DFT results

According to r2SCAN+rVV10, CoPdSb2 (P-3m1, no. 164) has a density of states within about 0.4 eV of the Fermi level of 0.564 states/eV per atom.